Calculated properties

- a-Si3N4 surface bearing 4.3 NH2 groups and 4.3 NH groups per nm², reaction N-H* + HfCl4 → N-HfCl3* + HCl at a full inhibitor layer of acetic acid (bound by AcOH + NH2* → C2H3O2* + NH3; 4.3 per nm²), less one molecule per cell,, surface cell area 1.16 nm², p = 10 Pa: transition-state theory on HSE06-D3(BJ)//r2SCAN+rVV10 (remark: not checked against measurements; its edge-sharing tetrahedra may be unusually reactive; one patch of a glass that a learned potential made; the slab has a lower form; with estimated vibrations) Arrhenius activation energy Ea with the adsorbed state as initial state, T = 250 °C 1.58 eV, decadic logarithm of the rate coefficient in s⁻¹ for reaction out of the adsorbed state at 250 °C -2.1, lg(k_rev/s⁻¹), T = 250 °C 12.1, log10 of the fraction of impinging molecules that react at 250 °C 0.0
- OH-terminated amorphous SiO2 (4.1 OH nm⁻²), reaction O-H* + Hf(MeCp)2Me(OMe) → O-Hf(MeCp)2(OMe)* + CH4 (Hf(MeCp)2Me(OMe) = methoxo(methyl)bis(methylcyclopentadienyl)hafnium) at a full inhibitor layer of acetic acid (bound by AcOH + OH* → C2H3O2* + H2O; 3.4 per nm²), surface cell area 1.45 nm², p = 10 Pa: transition-state theory on HSE06-D3(BJ)//r2SCAN+rVV10 (remark: not checked against measurements; one patch of a glass that a learned potential made; the slab has a lower form; with estimated vibrations) Arrhenius activation energy Ea with the adsorbed state as initial state, T = 250 °C 1.84 eV, decadic logarithm of the rate coefficient in s⁻¹ for reaction out of the adsorbed state at 250 °C -6.2, log10 of the fraction of impinging molecules that react at 250 °C -17.3
- bare (0001) face of ruthenium, reaction HfCp(NMe2)3 → C11H22HfN3* + H* (by C-H scission; HfCp(NMe2)3 = (cyclopentadienyl)tris(dimethylamido)hafnium) at a full inhibitor layer of acetic acid (bound by AcOH → C2H3O2* + ½ H2; 7.6 per nm²), surface cell area 1.57 nm², p = 10 Pa: transition-state theory on rev-vdW-DF2//r2SCAN+rVV10 (remark: not checked against measurements; from a constrained structure, not a true saddle; the inhibitors move aside, over an unknown barrier; with estimated vibrations) Arrhenius activation energy Ea with the adsorbed state as initial state, T = 250 °C 4.52 eV, decadic logarithm of the rate coefficient in s⁻¹ for reaction out of the adsorbed state at 250 °C -35.2, log10 of the fraction of impinging molecules that react at 250 °C -50.6
- OH-terminated amorphous HfO2 (6.7 OH nm⁻²), reaction [C5H7O2]* + Hf(MeCp)2Me(OMe) → Me* + [C5H7O2]Hf(MeCp)2(OMe)* (Hf(MeCp)2Me(OMe) = methoxo(methyl)bis(methylcyclopentadienyl)hafnium) at a full inhibitor layer of acetylacetone (enol) (bound by Hacac + OH* → C5H7O2* + H2O; 3.3 per nm²), surface cell area 1.19 nm², p = 10 Pa: transition-state theory on optB88-vdW//r2SCAN+rVV10 (remark: not checked against measurements; an unconfirmed saddle; one patch of a glass that a learned potential made; with estimated vibrations) Arrhenius activation energy Ea with the adsorbed state as initial state, T = 250 °C 2.10 eV, decadic logarithm of the rate coefficient in s⁻¹ for reaction out of the adsorbed state at 250 °C -9.4, log10(forward TOF / s⁻¹) at 250 °C, without the back reaction -15.5
- OH-terminated amorphous Al2O3 (7.2 OH nm⁻²), reaction O-H* + RuCpEt(CO)2 → O-RuEt(CO)2* + CpH (RuCpEt(CO)2 = dicarbonyl(cyclopentadienyl)(ethyl)ruthenium), surface cell area 1.11 nm², p = 10 Pa: transition-state theory on optB88-vdW//r2SCAN+rVV10 (remark: r2SCAN+rVV10 missed its lab check on sticking probabilities; a higher saddle may lie on the way; includes a surface proton's move; one patch of a glass that a learned potential made; the slab has a lower form) Arrhenius activation energy Ea with the adsorbed state as initial state, T = 250 °C 1.03 eV, decadic logarithm of the rate coefficient in s⁻¹ for reaction out of the adsorbed state at 250 °C 2.8
- clean (100)-oriented TiN surface, reaction [C6H6N]* + MoOCl4 → Cl* + [C6H6N]MoOCl3 at a full inhibitor layer of aniline (bound by aniline → C6H6N* + ½ H2; 4.5 per nm²), surface cell area 1.78 nm², p = 10 Pa: transition-state theory on rev-vdW-DF2//r2SCAN+rVV10 (remark: not checked against measurements; an unconfirmed saddle; its electronic state is in doubt; other bonds change too; the adsorbed precursor is ionized, so this holds only at about one per cell; with estimated vibrations) Arrhenius activation energy Ea with the adsorbed state as initial state, T = 400 °C 1.16 eV, decadic logarithm of the rate coefficient in s⁻¹ for reaction out of the adsorbed state at 400 °C 2.2
- bare W(110), reaction C4H7O* + H2 → butanal + H* at a full inhibitor layer of butanal (bound by butanal → C4H7O* + ½ H2; 4.0 per nm²), 1.48 nm² cell, gas at 10 Pa: transition-state theory on r2SCAN+rVV10 (remark: this method missed its lab check on layers' densities and losses; a lower path may exist; the saddle may be that of another motion) Arrhenius activation energy Ea with the adsorbed state as initial state, T = 250 °C 1.14 eV, log10(A / s⁻¹) for the reaction from the adsorbed state at 250 °C 11.1, decadic logarithm of the rate coefficient in s⁻¹ for reaction out of the adsorbed state at 250 °C 0.1, lg(k_rev/s⁻¹), T = 250 °C -6.3, log10 of the fraction of impinging molecules that react at 250 °C -13.3